Within HSE06-D3(BJ)//r2SCAN+rVV10, the reaction O-Ru(EtCp)* + O3 → O-Ru(EtCpO3)* (oxidant's insertion; following O-H* + Ru(EtCp)(dmpd) → O-Ru(EtCp)* + Hdmpd; the grafted Ru is bonded to one O and one OH of the surface; dmpd = 2,4-dimethylpentadienyl) on silanol-terminated SiO2(101) in the α-cristobalite structure, αOH = 4.9 OH/nm² (single silanols only) (1.63 nm² surface cell) (remark: not checked against measurements; a spin crossing wasn't calculated; its electronic state is in doubt; one determinant describes ozone poorly; the surface has already gained unpaired spins) is found to have an activation barrier (from the adsorbed state) of 0.88 eV and an overall barrier (largest rise from any state to a later one) of 0.88 eV.

The etch step (*N)2SiF2 + HF(g) + H2O(g) → (*N)SiF3 + *NH + H2O(g) (HF breaking the Si-N back bond, with H2O as the proton's relay; once the site has reacted with 1 HF) on amorphous Si3N4 with 4.3 NH2 and 4.3 NH per nm² (at the Si that starts bonded to F at 1.59, F at 1.61, N at 1.73 and N at 1.75 Å, whose 1.73 Å bond breaks, 1.16 nm² cell) was studied in r2SCAN+rVV10 (remark: this method missed its lab check on barriers; its edge-sharing tetrahedra may be unusually reactive; one patch of a glass that a learned potential made; one site of one small amorphous model; the surface is metastable, as it has a lower form), where its activation barrier (from the adsorbed state) equals 1.27 eV, its transition-state energy (relative to the separated reactants) equals 0.13 eV and its reverse barrier (from the adsorbed products) equals 0.96 eV.

Within RPBE//r2SCAN+rVV10, the reaction Cl* + H* → HCl(g) (recombinative desorption) at the two atoms of one dimer (Si-Cl and Si-H) on otherwise unpassivated Si(001)-(2×1) (2.36 nm² surface cell) (remark: r2SCAN+rVV10 missed its lab check on barriers; no saddle was found) is found to have an activation barrier of 2.31 eV.

The reaction MoO2Br2 → MoO2Br* + Br* on bare Pt(111) (1.07 nm² cell) was studied in optB88-vdW//r2SCAN+rVV10 (remark: r2SCAN+rVV10 missed its lab check on barriers; its electronic state is in doubt; the adsorbed molecule has a nearly broken bond), where its activation barrier (from the adsorbed state) equals 0.79 eV.